First-principles data

According to LDA on r2SCAN+rVV10 geometries, a ferroelectric Pca2_1 Hf₀.₅Zr₀.₅O₂(001) film sandwiched between Mo(110) electrodes under short-circuit conditions (8 cation planes thick, ordered alloy, bcc Mo strained to fit the film, abrupt single-domain model, polarization counted from cubic fluorite, with 1/2 F added for each outermost cation at its top interface, at the bottom electrode) (remark: the same calculation in r2SCAN+rVV10 missed its lab check; includes any change in the interface's bonding) has an electron barrier change ΔΦ_n upon polarization switching (away from the electrode minus toward it) of 0.00 eV.
At the PBEsol on r2SCAN+rVV10 geometries level, a short-circuited TiN(111)/Al₀.₆₇Sc₀.₃₃N(0001)/TiN(111) capacitor with a wurtzite film and Ti-terminated electrodes (8 cation planes thick, ordered alloy with zigzag chains of the rarer cation, rock-salt TiN strained to fit the film, abrupt single-domain model, with 1 N removed and 1 O added for each outermost cation at its top interface, at the bottom electrode) (remark: the same calculation in r2SCAN+rVV10 missed its lab check; the electrode is strained by up to 5.6%; a band edge is near the Fermi level in r2SCAN+rVV10, so carriers may spill into the film; includes any change in the interface's bonding) shows an electron barrier change ΔΦ_n upon polarization switching (away from the electrode minus toward it) of -1.16 eV.